Calculated properties

tin lead oxide (SnPb3O8) (Pm, No. 6) by OFR2 (remark: doubtful: it includes the strain energy of another functional's geometry) => E_mix (ref. PbO2 and SnO2, both Pnma) 9.838 meV per atom